Ca on Ga's site next to Zn on Ga's site in wurtzite GaN (P63mc) (charge -1, spin 1/2, about Cs symmetry, nucleus: Ga with 4 N at 1.91 to 1.96 Å, 3.42 Å from the atom with the most spin, mean of 2 alike) was studied in PBEsol on HSE06 geometries, where its CQ(⁶⁹Ga) equals -10.7 MHz and its site spin magnetisation (Voronoi-cell integration) equals -0.001 electrons.